HSE06 + one-dimensional multiphonon theory run on monoclinic indium gallium zinc oxide (P2/m), chromium atom occupying a gallium lattice site, ordered cations, spin moment of 1 μB in the +2 charge state and 2 μB in the +1 charge state (remark: the carrier changes its orbital on the way; other routes probably dominate; such values missed their lab check badly, and real capture can be far faster) finished: hole trapping cross-section at 150 K, direct multiphonon mechanism, trap charge +1 before capture = 1.3e-23 cm², hole trapping cross-section at 450 K, direct multiphonon mechanism, trap charge +1 before capture = 2.2e-21 cm², nonradiative hole capture coefficient at 300 K, direct multiphonon emission, for a centre initially in charge state +1 = 3.4e-15 cm³/s, local Arrhenius activation energy of the cross-section for capturing a hole at charge +1, near 300 K = 0.12 eV
HSE06 + one-dimensional multiphonon theory run on wurtzite gallium mononitride, defect pair of a cadmium atom occupying a gallium lattice site and a nitrogen vacancy defect, total spin moment of 0 μB in the +2 charge state and 1 μB in the +1 charge state (remark: one charge is never the lowest (negative U); other routes probably dominate; such values missed their lab check badly, and real capture can be far faster) finished: hole trapping cross-section at 150 K, direct multiphonon mechanism, trap charge +1 before capture = 1.8e-19 cm², hole trapping cross-section at 450 K, direct multiphonon mechanism, trap charge +1 before capture = 1.2e-18 cm², nonradiative hole capture coefficient at 300 K, direct multiphonon emission, for a centre initially in charge state +1 = 7e-12 cm³/s, local Arrhenius activation energy of the cross-section for capturing a hole at charge +1, near 300 K = 0.04 eV
HSE06 + one-dimensional multiphonon theory run on diamond cubic elemental silicon, defect pair of interstitial carbon and interstitial oxygen, total spin moment of 1 μB in the +1 charge state and 0 μB in the 0 charge state (remark: other routes probably dominate; such values missed their lab check badly, and real capture can be far faster) finished: hole trapping cross-section at 150 K, direct multiphonon mechanism, trap charge 0 before capture = 4.4e-17 cm², hole trapping cross-section at 450 K, direct multiphonon mechanism, trap charge 0 before capture = 1.6e-16 cm², nonradiative hole capture coefficient at 300 K, direct multiphonon emission, for a centre initially in charge state 0 = 1.3e-09 cm³/s, local Arrhenius activation energy of the cross-section for capturing a hole at charge 0, near 300 K = 0.04 eV